Q: What does PBEsol give for SnGe2N4 (I-42d, tetragonal)?
A: The G_H is 70.60 GPa, the VRH Young's modulus is 181.2 GPa, the ω_max(Γ) of the simulation cell is 809.3 cm^-1, the mixing energy relative to Sn3N4 and Ge3N4 in the I-43d structure is 12.83 meV atom⁻¹, the Poisson's ratio (Voigt–Reuss–Hill average) is 0.283 and the empirically estimated Vickers hardness is 10.66 GPa.

Q: What does LDA give for the (010) facet of InAlN2 (indium aluminum nitride) (Pmn21, orthorhombic) (film 11.8 angstroms in thickness)?
A: The electron work function is 5.20 eV.

Task: estimate the LDA result for Mg2ZnAl2Si3N8 (Pm, monoclinic).
Answer: heat of formation -1.34 eV per atom

Task: estimate the PBEsol result for N substituting for O (site 6 of 7) in W3MoO12 (Cm) (4.17% N).
Answer: net spin magnetic moment per cell 1 μ_B and largest on-site spin moment 0.408 μ_B

Q: What does PBE give for the (110) facet of rock-salt HfC (Fm-3m, cubic) (film 6.6 angstroms in thickness)?
A: The surface formation energy is 3.44 J/m2.
In experiments on HfC (phase not stated), the mean surface energy is 2.13 J/m² (1723 K, multiphase equilibrium).

Task: estimate the PBE result for a bismuth-on-magnesium substitution (site 1 of 3) in CaMg7Si4 (calcium magnesium silicide) (P-43m, cubic) (substitution level 1/14).
Answer: substitutional energy 1.35 eV

Q: What does PBE give for the (100) facet of orthorhombic ZnSiN2 (Pna21, orthorhombic) (film 10.5 angstroms in thickness) (remark: doubtful: it includes the strain energy of another functional's geometry)?
A: The surface formation energy is 1.91 J/m2.

Q: What does PBE give for InGaS3 (indium gallium sulfide) (R32, rhombohedral)?
A: The lattice parameter a is 6.451 Å, the lattice constant c is 17.30 Å, the mass density is 4.486 g/cm3, the mean distance to the closest neighbouring atom is 2.508 Å and the mean nearest-neighbour (NN) distance of gallium for a coordination number of 6 is 2.513 Å.

Q: What does PET-OMat-S (machine-learned potential) give for Ga substituting for Si in 3R-CaSi2 (R-3m) (under -1.2% of biaxial strain in the (0001) plane, 1 in 32)?
A: The substitutional energy is 0.42 eV.

Task: estimate the SevenNet-0 (machine-learned potential) result for the (100) surface of RuCuAl4 (I422) (12.0 Å film).
Answer: surface formation energy 1.33 J/m2

Task: estimate the PBE result for neutral interstitial tantalum in Ta2AsP (Imm2, orthorhombic) (36-atom supercell, referenced to the pure elements).
Answer: defect formation enthalpy ΔH_f 6.86 eV

Task: estimate the PBEsol result for W2Si3Ge (Amm2, orthorhombic).
Answer: average DOS within approximately ±0.2 eV of the Fermi level 0.115 states/eV per atom